| compound | space group | theory | remark | energy of formation [eV/atom] |
|---|---|---|---|---|
| MgCd3SeTe3 | Pm | optB88-vdW | - | -0.59 |
| Pd3Si2 | P-3m1 | HSE06 | doubtful: it includes the strain energy of another functional's geometry | -0.59 |